First-principles data

compound	symmetry	theory	mean electron mass [m_e]	measured
AlCrSe3	Pnma, orthorhombic	r²SCAN	1.70	-
K3GaO3	C2/m, monoclinic	r²SCAN	0.45	-
Sr3Sn2S7	Pbam, orthorhombic	r²SCAN	0.22	-
LiCuZrS3	P2_1/m, monoclinic	r²SCAN	0.58	-
NaTiO2	C2/m	r2SCAN+U	3.10	-
RbK2Mg3H9	R-3m, rhombohedral	r²SCAN	0.43	-
InSe	Pnnm	r2SCAN+rVV10	0.21	InSe (phase not stated): electron mass = 0.143 m_e
C13H11BrO5	P-1, triclinic	r2SCAN+rVV10	2.90	-
Na6Ge2S7	C2/c, monoclinic	r²SCAN	0.50	-
GaCrRuO6	P4_2nm, tetragonal	r2SCAN+U	3.70	-
C20H18OS	P21	r2SCAN+rVV10	3.90	-
CsGd2Ag3Te5	Cmcm	r2SCAN+rVV10	1.00	-
LiSr2C3H	P4/mbm, tetragonal	r²SCAN	0.93	-
AgMgVCl6	P-31c	r2SCAN+U	17.00	-
Bi2MgF12	P-1, triclinic	r2SCAN+rVV10	0.99	-
Rb3NiO2	P4_2/mnm, tetragonal	r2SCAN+rVV10	3.80	-